Simulation summary

We ran DFT-PBE on NdS (space group Fm-3m) (+1.2% uniaxial strain along [001]) and found that its lowest optical phonon frequency at Γ (imaginary shown as negative) is 225.8 cm⁻¹.

We ran MACE-MPA-0 (machine-learned potential) on orthorhombic RuPdSi₂ (space group Pmn2₁) and found that its lowest optical phonon frequency at Γ (imaginary shown as negative) is 98.68 cm⁻¹.

When trigonal NiZnSn₂ (space group P-3m1) is calculated with SevenNet-l3i5 (machine-learned potential), the lowest optical phonon frequency at Γ (imaginary shown as negative) is 88.40 cm⁻¹.

When NaZn2Al2 (space group I4/mmm) is calculated with PET-OMat-S (machine-learned potential), the lowest optical phonon frequency at Γ (imaginary shown as negative) is 94.72 cm⁻¹.

We ran DFT-PBEsol on half-Heusler NbCoSb (+2.4% biaxial strain parallel to (001)) and found that its lowest optical phonon frequency at Γ (imaginary shown as negative) is 172.1 cm⁻¹.

When wurtzite mercury sulfide is calculated with PBE+D3(BJ), the lowest optical phonon frequency at Γ (imaginary shown as negative) is 21.63 cm⁻¹.

When orthorhombic WMoN₂ (space group Pmm2) (+1.5% uniaxial strain parallel to [010]) is calculated with DFT-r2SCAN, the lowest optical phonon frequency at Γ (imaginary shown as negative) is 87.92 cm⁻¹.

When L12 TiPt₃ (space group Pm-3m) is calculated with MEAM (force field), the lowest optical phonon frequency at Γ (imaginary shown as negative) is 126.0 cm⁻¹.

We ran DFT (LDA) on hexagonal AlBNAs (space group P-6m2) and found that its lowest optical phonon frequency at Γ (imaginary shown as negative) is -69.82 cm⁻¹.

When HfZrNbN3 (space group Imm2) is calculated with SevenNet-0 (machine-learned potential), the lowest optical phonon frequency at Γ (imaginary shown as negative) is -68.77 cm⁻¹.

We ran SevenNet-l3i5 (machine-learned potential) on rhombohedral LiAgCl₂ (space group R-3m) (+1.6% uniaxial strain parallel to [1-100]) and found that its lowest optical phonon frequency at Γ (imaginary shown as negative) is 63.04 cm⁻¹.

We ran DFT (LDA) on CSi3 (space group P3m1) and found that its lowest optical phonon frequency at Γ (imaginary shown as negative) is 140.7 cm⁻¹.